Computed values

Calculations on the (101̄0) surface of trigonal Ca₂SnTe₃ (P3̄m1, #164) (11.6 Å film) with HISS (remark: doubtful: it includes the strain energy of another functional's geometry) yield a surface energy of 0.65 J/m2.

With GGA-PBEsol, we obtain for orthorhombic WPt₂Ge₃ (Pmc2₁, #26) an elastic Debye temperature of 330.4 K.